Calculated properties

| Formula | Symmetry | Functional | Remark | Result |
|---|---|---|---|---|
| rhombohedral barium strontium nickel germanide BaSrNiGe | R3m | r2SCAN+rVV10 | - | E_exf 38.4 meV/Å^2; energy per atom required to isolate a layer from the bulk 150 meV atom⁻¹; electrostatic potential step across the monolayer 0.06 eV; monolayer thickness between outermost atomic centers 3.93 Å; lattice strain on going from bulk to free-standing monolayer 1.9 % |
| CrTa2Se6 | C2/m | r2SCAN+rVV10 | - | E_exf 20.4 meV/Å^2; energy per atom required to isolate a layer from the bulk 73 meV atom⁻¹; exfoliation energy from a more stable stacking 21.7 meV/Å^2; density of states D(EF) of the free-standing layer 0.26 per eV per atom; monolayer work function 4.98 eV |
| rhombohedral Sr-Ca-Ir-Ga compound SrCaIrGa | R3m | r2SCAN+rVV10 | - | E_exf 40.8 meV/Å^2; energy per atom required to isolate a layer from the bulk 160 meV atom⁻¹; density of states D(EF) of the free-standing layer 0.58 per eV per atom; electrostatic potential step across the monolayer 0.26 eV; monolayer thickness between outermost atomic centers 3.76 Å |
| orthorhombic indium monofluoride (InF) | Pbcm | r2SCAN+rVV10 | - | E_exf 26.1 meV/Å^2; energy per atom required to isolate a layer from the bulk 83 meV atom⁻¹; monolayer ionization potential 5.00 eV; monolayer electron affinity 3.09 eV |
| Mn3FeO8 | R-3m | r2SCAN+U+rVV10 | - | E_exf 21.7 meV/Å^2; energy per atom required to isolate a layer from the bulk 51 meV atom⁻¹; monolayer ionization potential 8.34 eV; monolayer electron affinity 6.55 eV |
| orthorhombic yttrium oxynitrate (YO(NO3)) | Aem2 | r2SCAN+rVV10 | - | E_exf 17.1 meV/Å^2; energy per atom required to isolate a layer from the bulk 22 meV atom⁻¹; monolayer ionization potential 8.23 eV; monolayer electron affinity 4.67 eV |
| SrSI | C2/m | r2SCAN+rVV10 | - | E_exf 10.3 meV/Å^2; energy per atom required to isolate a layer from the bulk 35 meV atom⁻¹; monolayer ionization potential 6.62 eV; monolayer electron affinity 3.63 eV |
| monoclinic CrPSeS3 | C2/m | r2SCAN+rVV10 | - | E_exf 17.7 meV/Å^2; energy per atom required to isolate a layer from the bulk 60 meV atom⁻¹; monolayer ionization potential 6.05 eV; monolayer electron affinity 4.68 eV |
| tetragonal calcium manganese carbide CaMnC | P4/nmm | r2SCAN+rVV10 | - | E_exf 93.4 meV/Å^2; energy per atom required to isolate a layer from the bulk 181 meV atom⁻¹; density of states D(EF) of the free-standing layer 0.36 per eV per atom; monolayer work function 3.45 eV; M_tot (monolayer) 1.34 μB per formula unit |
| rhombohedral lanthanum iridium telluride La4Ir2Te | R-3m | r2SCAN+rVV10 | - | E_exf 48.6 meV/Å^2; energy per atom required to isolate a layer from the bulk 109 meV atom⁻¹; exfoliation energy from a more stable stacking 50.4 meV/Å^2; density of states D(EF) of the free-standing layer 0.48 per eV per atom; monolayer work function 2.59 eV |
| orthorhombic barium strontium germanide Ba2SrGe | Cmcm | r2SCAN+rVV10 | - | E_exf 49.8 meV/Å^2; energy per atom required to isolate a layer from the bulk 301 meV atom⁻¹; density of states D(EF) of the free-standing layer 0.98 per eV per atom; monolayer work function 2.67 eV; M_tot (monolayer) 0.57 μB per formula unit |
| monoclinic ordered ZrSe0.5S1.5 | C2/m | r2SCAN+rVV10 | - | E_exf 15.6 meV/Å^2; energy per atom required to isolate a layer from the bulk 62 meV atom⁻¹; exfoliation energy from a more stable stacking 17.7 meV/Å^2; monolayer ionization potential 6.44 eV |
| rhombohedral tellurium disulfide (TeS2) | R-3m | r2SCAN+rVV10 | - | E_exf 17.2 meV/Å^2; energy per atom required to isolate a layer from the bulk 72 meV atom⁻¹; exfoliation energy from a more stable stacking 18.2 meV/Å^2 |
| rhombohedral CeHBr2 | R3m | r2SCAN+rVV10 | - | E_exf 13.0 meV/Å^2; energy per atom required to isolate a layer from the bulk 46 meV atom⁻¹; monolayer ionization potential 5.21 eV; monolayer electron affinity 4.25 eV; monolayer thickness between outermost atomic centers 3.89 Å |
| monoclinic CeYC2Br2 | Cm | r2SCAN+rVV10 | - | E_exf 14.1 meV/Å^2; energy per atom required to isolate a layer from the bulk 32 meV atom⁻¹; density of states D(EF) of the free-standing layer 0.39 per eV per atom; monolayer work function 4.71 eV; M_tot (monolayer) 0.92 μB per formula unit |
| trigonal GeAtBr | P3m1 | r2SCAN+rVV10 | - | E_exf 15.3 meV/Å^2; energy per atom required to isolate a layer from the bulk 77 meV atom⁻¹; electrostatic potential step across the monolayer 0.80 eV; monolayer thickness between outermost atomic centers 3.39 Å |
| orthorhombic lead(II) oxide (PbO) | Pnma | r2SCAN+rVV10 | - | E_exf 22.4 meV/Å^2; energy per atom required to isolate a layer from the bulk 70 meV atom⁻¹; monolayer ionization potential 5.10 eV |
| monoclinic Ta2NiSe4S2 | C2/m | r2SCAN+rVV10 | - | E_exf 22.3 meV/Å^2; energy per atom required to isolate a layer from the bulk 76 meV atom⁻¹; density of states D(EF) of the free-standing layer 0.17 per eV per atom; VB–CB overlap (monolayer) 0.55 eV; monolayer work function 5.41 eV |
| triclinic cobalt manganese oxide Co2MnO6 | P-1 | r2SCAN+U+rVV10 | - | E_exf 22.2 meV/Å^2; energy per atom required to isolate a layer from the bulk 51 meV atom⁻¹; monolayer ionization potential 8.82 eV; monolayer electron affinity 7.02 eV |
| triclinic Li2C6H4O8S2·2H2O | P-1 | r2SCAN+rVV10 | - | E_exf 41.6 meV/Å^2; energy per atom required to isolate a layer from the bulk 58 meV atom⁻¹; exfoliation energy of the unrelaxed monolayer 53.6 meV/Å^2; monolayer ionization potential 5.63 eV; monolayer electron affinity 2.07 eV |
| monoclinic beryllium tin fluoride BeSnF4 | P21/m | r2SCAN+rVV10 | - | E_exf 23.4 meV/Å^2; energy per atom required to isolate a layer from the bulk 64 meV atom⁻¹; exfoliation energy of the unrelaxed monolayer 31.4 meV/Å^2 |
| AsP3 | Cm | r2SCAN+rVV10 | - | E_exf 26.0 meV/Å^2; energy per atom required to isolate a layer from the bulk 99 meV atom⁻¹; electrostatic potential step across the monolayer 0.30 eV; monolayer thickness between outermost atomic centers 2.22 Å; bulk interlayer spacing 5.40 Å |
| monoclinic PaSbSe4 | C2/m | r2SCAN+rVV10 | - | E_exf 16.1 meV/Å^2; energy per atom required to isolate a layer from the bulk 78 meV atom⁻¹; monolayer ionization potential 6.00 eV |
| LaBi3O4Br4 | Amm2 | r2SCAN+rVV10 | - | E_exf 20.6 meV/Å^2; energy per atom required to isolate a layer from the bulk 54 meV atom⁻¹; electrostatic potential step across the monolayer 0.34 eV |
| monoclinic RuBrCl5 | C2/c | r2SCAN+rVV10 | - | E_exf 13.5 meV/Å^2; energy per atom required to isolate a layer from the bulk 65 meV atom⁻¹; monolayer ionization potential 7.17 eV; monolayer electron affinity 6.29 eV |
| monoclinic tin tantalum selenide SnTaSe4 | C2/m | r2SCAN+rVV10 | - | E_exf 19.3 meV/Å^2; energy per atom required to isolate a layer from the bulk 80 meV atom⁻¹; density of states D(EF) of the free-standing layer 0.52 per eV per atom; monolayer work function 5.36 eV; monolayer thickness between outermost atomic centers 3.09 Å |
| rhombohedral ordered Mg0.75Zn0.25Cl2 | R-3m | r2SCAN+rVV10 | - | E_exf 11.7 meV/Å^2; energy per atom required to isolate a layer from the bulk 44 meV atom⁻¹; monolayer ionization potential 8.37 eV; monolayer electron affinity 2.99 eV |
| Ho2Te5O13 | P-1 | r2SCAN+rVV10 | 4f levels left out | E_exf 48.1 meV/Å^2; energy per atom required to isolate a layer from the bulk 69 meV atom⁻¹; monolayer ionization potential 5.83 eV; monolayer electron affinity 2.28 eV |
| monoclinic bismuth indium sulfide BiInS | C2/m | r2SCAN+rVV10 | - | E_exf 20.7 meV/Å^2; energy per atom required to isolate a layer from the bulk 110 meV atom⁻¹; monolayer ionization potential 4.92 eV |
| Sc2CCl2 | P-3m1 | r2SCAN+rVV10 | - | E_exf 15.5 meV/Å^2; energy per atom required to isolate a layer from the bulk 32 meV atom⁻¹; monolayer ionization potential 6.15 eV; monolayer electron affinity 5.00 eV |
| monoclinic C10H14CuIS2 | C2/m | r2SCAN+rVV10 | - | E_exf 9.3 meV/Å^2; energy per atom required to isolate a layer from the bulk 15 meV atom⁻¹; exfoliation energy of the unrelaxed monolayer 11.7 meV/Å^2 |
| rhombohedral yttrium nitride Y3N2 | R-3m | r2SCAN+rVV10 | - | E_exf 145.7 meV/Å^2; energy per atom required to isolate a layer from the bulk 306 meV atom⁻¹; density of states D(EF) of the free-standing layer 0.35 per eV per atom; monolayer work function 3.60 eV; monolayer thickness between outermost atomic centers 5.42 Å |